Simulation summary

Calculations on a Cl atom (bonded to In) of intact adsorbed InCl3 on clean Si(100)-p(2×2) surface with asymmetric dimers (surface concentration Γ = 0.85 nm⁻²) with r²SCAN+rVV10 (remark: partly dissociated, with a bond stretched by over 18%; at best metastable, as a reacted form is lower) yield a chlorine–indium bond length of 2.34 Å and a perpendicular height above the outermost heavy atom of the adsorbate-free substrate of 4.1 Å.